Q: What does PET-MAD-S 1.6 (machine-learned potential) give for AlLiMg<sub>2</sub>Se<sub>4</sub> (space group I-4, no. 82)?
A: The lowest zone-center optical phonon frequency (negative if imaginary) is 84.01 cm^-1.

Task: estimate the HSE06 result for AlNi<sub>2</sub> (space group Cmc2<sub>1</sub>, no. 36) (pressure: 10 GPa).
Answer: lowest zone-center optical phonon frequency (negative if imaginary) 85.85 cm^-1

Q: What does MACE-MPA-0 (machine-learned potential) give for GeMn<sub>3</sub>Nb<sub>2</sub> (space group R-3m, no. 166)?
A: The lowest zone-center optical phonon frequency (negative if imaginary) is 83.28 cm^-1.

Task: estimate the PET-OMat-S (machine-learned potential) result for AgCu<sub>3</sub>Nb<sub>6</sub> (space group Amm2, no. 38).
Answer: lowest zone-center optical phonon frequency (negative if imaginary) 50.05 cm^-1

Task: estimate the LDA result for GeTe<sub>2</sub> (germanium ditelluride) (space group P2<sub>1</sub>/c, no. 14) (pressure: 6 GPa).
Answer: lowest zone-center optical phonon frequency (negative if imaginary) 12.18 cm^-1

Task: estimate the HSE06 result for HfNb<sub>2</sub> (space group Cmmm, no. 65) (keeping the TaNb<sub>2</sub> lattice).
Answer: lowest zone-center optical phonon frequency (negative if imaginary) 83.80 cm^-1

Task: estimate the PET-OMat-S (machine-learned potential) result for Al<sub>3</sub>CoIrNiZr<sub>3</sub> (space group P-6, no. 174).
Answer: lowest zone-center optical phonon frequency (negative if imaginary) 122.8 cm^-1

Q: What does HSE12s give for cubic perovskite BaMoO3 (space group Pm-3m)?
A: The lowest zone-center optical phonon frequency (negative if imaginary) is 149.7 cm^-1.

Task: estimate the MACE-MPA-0 (machine-learned potential) result for BaPd<sub>2</sub>Sn (space group R-3m, no. 166) (keeping the BaRh<sub>2</sub>Sn lattice).
Answer: lowest zone-center optical phonon frequency (negative if imaginary) 48.57 cm^-1

Q: What does HSE06 give for AgCl<sub>4</sub>Cu<sub>3</sub> (space group I-42m, no. 121) (+1.6% (001) biaxial strain, out-of-plane dimension fixed)?
A: The lowest zone-center optical phonon frequency (negative if imaginary) is 38.78 cm^-1.

Task: estimate the r2SCAN result for TaC (space group Cmcm) (on the lattice of TaB).
Answer: lowest zone-center optical phonon frequency (negative if imaginary) -119.4 cm^-1

Q: What does PBEsol give for SnS<sub>2</sub> (tin disulfide) (space group Fd-3m, no. 227) ([001], [110] shear strain component = +1.8%)?
A: The lowest zone-center optical phonon frequency (negative if imaginary) is 56.44 cm^-1.

Q: What does r2SCAN give for wurtzite cadmium selenide (space group P6<sub>3</sub>mc, no. 186)?
A: The lowest zone-center optical phonon frequency (negative if imaginary) is 33.96 cm^-1, the lattice thermal conductivity (κ<sub>xx</sub> + κ<sub>yy</sub> + κ<sub>zz</sub>)/3 at 300 K is 8.228 W/mK, the c-axis κ<sub>lat</sub> at 300 K is 8.646 W/mK and the lattice thermal conductivity (κ<sub>xx</sub> + κ<sub>yy</sub> + κ<sub>zz</sub>)/3 at 300 K with one isotope per element is 8.447 W/mK.
As measured, CdSe (P63mc) has a thermal conductivity of 0.09 W/(cm K), or 9 W/(m K) (wurtzite, 300 K) and a thermal conductivity of 6.9 W/(m K) (hexagonal, single crystal, along c, undoped).

Task: estimate the SevenNet-0 (machine-learned potential) result for CrB-type NbB (space group Cmcm).
Answer: lowest zone-center optical phonon frequency (negative if imaginary) 131.0 cm^-1

Q: What does PBEsol give for GeNi<sub>4</sub>Si (space group P4/mmm, no. 123)?
A: The lowest zone-center optical phonon frequency (negative if imaginary) is 146.8 cm^-1.

Task: estimate the PBEsol result for Au<sub>2</sub>Sc<sub>3</sub>Zn (space group P4/mmm, no. 123).
Answer: lowest zone-center optical phonon frequency (negative if imaginary) 55.94 cm^-1

Task: estimate the LDA result for AsPdSc (space group F-43m, no. 216).
Answer: lowest zone-center optical phonon frequency (negative if imaginary) 189.6 cm^-1

Q: What does HSE06 give for AlCdPSe (space group R3m, no. 160) (keeping the ZnAlPSe lattice)?
A: The lowest zone-center optical phonon frequency (negative if imaginary) is 43.93 cm^-1.

Q: What does CAM-B3LYP give for Ba4SeTe3 (space group Cmmm)?
A: The lowest zone-center optical phonon frequency (negative if imaginary) is 46.99 cm^-1.

Q: What does HSE06 give for CdTe<sub>5</sub>Zn<sub>4</sub> (space group R3m, no. 160)?
A: The lowest zone-center optical phonon frequency (negative if imaginary) is 27.13 cm^-1.

Q: What does MEAM (force field) give for Cu<sub>3</sub>Pt<sub>2</sub> (space group R-3m, no. 166) (biaxial ε<sub>∥</sub> = -1.2%, (0001) plane)?
A: The lowest zone-center optical phonon frequency (negative if imaginary) is 40.45 cm^-1.

Q: What does optB88-vdW give for K2AgAuTe2 (space group P-6m2)?
A: The lowest zone-center optical phonon frequency (negative if imaginary) is 27.17 cm^-1.

Q: What does r2SCAN give for BiPSc<sub>2</sub> (space group P6<sub>3</sub>/mmc, no. 194) (pressure: 1 GPa)?
A: The lowest zone-center optical phonon frequency (negative if imaginary) is 59.54 cm^-1.

Task: estimate the rev-vdW-DF2 result for TaPt2 (space group I4/mmm).
Answer: lowest zone-center optical phonon frequency (negative if imaginary) 110.3 cm^-1